Simulation summary

Crystal  Space group  System  Method  Remark  Result
O12VW6  R3, #146  temperature: 300, grain: 50  Boltzmann equation in r²SCAN  without scattering by spins  Tr(κL)/3 at 300 K from DFT (r2SCAN) and the Boltzmann transport equation 14.20 W m⁻¹ K⁻¹; lowest principal lattice thermal conductivity at 300 K from the phonon Boltzmann equation with r2SCAN force constants 11.14 W m⁻¹ K⁻¹; r2SCAN orientationally averaged lattice thermal conductivity κ_lat for 50 nm grains at 300 K 3.6 W m⁻¹ K⁻¹
Ge3K4Pb  P-43n, #218  temperature: 300  Boltzmann equation in r²SCAN  -  Tr(κL)/3 at 300 K from DFT (r2SCAN) and the Boltzmann transport equation 0.28 W m⁻¹ K⁻¹; lowest principal lattice thermal conductivity at 300 K from the phonon Boltzmann equation with r2SCAN force constants 0.28 W m⁻¹ K⁻¹; ratio of maximum to minimum directional lattice thermal conductivity at 300 K from the Boltzmann transport equation with the r2SCAN functional 1.00; mean relative phonon linewidth at 300 K (r2SCAN) 5.7 %; wave-like tunneling fraction of the lattice thermal conductivity at 300 K calculated with r2SCAN 48 %
tetragonal lead tungstate  -  temperature: 300  Boltzmann equation in r²SCAN  -  Tr(κL)/3 at 300 K from DFT (r2SCAN) and the Boltzmann transport equation 1.41 W m⁻¹ K⁻¹; lowest principal lattice thermal conductivity at 300 K from the phonon Boltzmann equation with r2SCAN force constants 1.37 W m⁻¹ K⁻¹; ratio of maximum to minimum directional lattice thermal conductivity at 300 K from the Boltzmann transport equation with the r2SCAN functional 1.05; mean relative spectral width of the phonon modes at 300 K from Boltzmann transport theory at the r²SCAN level 4.18 %; relative coherence contribution to the lattice thermal conductivity at 300 K (BTE, r2SCAN) 22.68 %
ordered Hg0.25Zn0.75Sb2  P2_1, #4  temperature: 300  Boltzmann equation in r²SCAN+rVV10  -  Tr(κL)/3 at 300 K from DFT (r2SCAN) and the Boltzmann transport equation 2.53 W m⁻¹ K⁻¹; lowest principal lattice thermal conductivity at 300 K from the phonon Boltzmann equation with r2SCAN force constants 2.22 W m⁻¹ K⁻¹; ratio of maximum to minimum directional lattice thermal conductivity at 300 K from the Boltzmann transport equation with the r2SCAN functional 1.22; mean relative spectral width of the phonon modes at 300 K from Boltzmann transport theory at the r²SCAN level 1.37 %; relative coherence contribution to the lattice thermal conductivity at 300 K (BTE, r2SCAN) 3.14 %